DFT results

- K2AgV2F14 in P21: r2SCAN+U+rVV10 D_calc 3.39 g/cm3
- Na3SbTe4 in P-43m: PBE D_calc 2.54 g/cm3, formation energy ΔEcp relative to the most competing phases 104 meV/atom, cohesive energy Ec 2.44 eV atom⁻¹
- Co4Mn11O24 in Cm: r2SCAN+U D_calc 5.05 g/cm3, formation energy ΔEcp relative to the most competing phases 6 meV/atom
- Mg2Zr5O12 in P1, spin polarization neglected: PBE D_calc 5.10 g/cm3, cohesive energy Ec 6.99 eV atom⁻¹